TiMo (space group Cmmm, no. 65) | DFT-r2SCAN | K_0 184 GPa
W(100) (Im-3m) grown on BaO(100) (Fm-3m), lattice match 2 | r²SCAN+rVV10 (remark: this method failed a lab check: work of separation) | ideal work of separation 1.50 J/m²
Rh(111) (Fm-3m) grown on InBr(010) (Cmcm), lattice match 2 | r²SCAN+rVV10 | closest atomic contact across the interface 2.57 angstrom | interfacial dipole energy 1.52 eV
In0.3125Ga0.6875As/Al0.875Ga0.125As0.8125P0.1875 on GaAs(001) | HSE06 with spin–orbit coupling | CBO (Al0.875Ga0.125As0.8125P0.1875 − In0.3125Ga0.6875As) 0.377 eV | VBO (In0.3125Ga0.6875As − Al0.875Ga0.125As0.8125P0.1875) 0.693 eV | calculated band gap E_g of In0.3125Ga0.6875As 0.878 eV | calculated band gap E_g of Al0.875Ga0.125As0.8125P0.1875 1.95 eV
SiSe (space group Pnma, no. 62) | r²SCAN+rVV10 | heat of formation -0.2 eV/atom
ZnPdF6(01-12) (R-3)/ZnO(10-10) (P6_3mc) stack | r²SCAN+rVV10 with HSE06 band edges | VBO (ZnPdF6 − ZnO) -2.48 eV | CBO (ZnPdF6 − ZnO) -1.10 eV
Ru(0001) (P6_3/mmc) grown on Te2O5(100) (P2_1), lattice match 2 | r²SCAN+rVV10 | closest atomic contact across the interface 1.96 angstrom | interfacial dipole energy -1.92 eV
Ir4Si5(001) (P2_1/m) grown on YTaO4(010) (P2/c) | r²SCAN+rVV10 | closest atomic contact across the interface 1.78 angstrom | interfacial dipole energy 0.950 eV
ScGe2(010) (Cmcm) grown on AlSb(100) (F-43m) | r²SCAN+rVV10 | closest atomic contact across the interface 2.47 angstrom | interfacial dipole energy 0.585 eV
interface of GaN with In0.125Al0.1875Ga0.6875N, pseudomorphic on In0.125Al0.1875Ga0.6875N(10−10) | HSE06 with spin–orbit coupling | CBO (In0.125Al0.1875Ga0.6875N − GaN) -0.111 eV | calculated band gap E_g of GaN 3.10 eV
CdSe(0001)A (P6_3mc)/Mg2Si(111) (Fm-3m) stack | r²SCAN+rVV10 with HSE06 band edges | VBO (CdSe − Mg2Si) -1.20 eV | CBO (CdSe − Mg2Si) -0.283 eV
Pt(111) deposited on SrMoO4(001) | r²SCAN+rVV10 | film–substrate separation 2.17 angstrom
Tm2Co2Al (space group Immm, no. 71) | DFT-r2SCAN | heat of formation -0.4 eV/atom
Ta(110) (Im-3m) grown on ZrRh3(110) (Pm-3m) | r²SCAN+rVV10 | ideal work of separation 5.32 J/m² | closest atomic contact across the interface 2.50 angstrom | V_CPD 0.612 eV
MoO2(010) (P2_1/c) grown on Ti2AlN(0001) (P6_3/mmc) | r²SCAN+rVV10 | ideal work of separation 4.31 J/m² | closest atomic contact across the interface 1.87 angstrom | V_CPD 1.36 eV
Fm-3m CaS(100) on Fm-3m BaO(100), fit 2 | r²SCAN+rVV10 with HSE06 band edges | VBO (CaS − BaO) -0.0648 eV | CBO (CaS − BaO) 0.104 eV